NiZn, (110)-cut slab, roughly 12 Å in thickness, outermost Zn sites occupied by Mn
functional: PBE
E_vac − E_F: 4.46 eV

HfNbO4 in P4/mmm, (101) surface plane, 11.6 Å slab
functional: PBE
E_vac − E_F: 3.83 eV

hafnium carbide, (001)-cut slab, roughly 12 Å in thickness, outermost Hf sites occupied by V
functional: PBE
E_vac − E_F: 4.50 eV

W2CoPtP2 in Pmn21, (100) surface, 5.9 Å film
functional: PBEsol
E_vac − E_F: 5.13 eV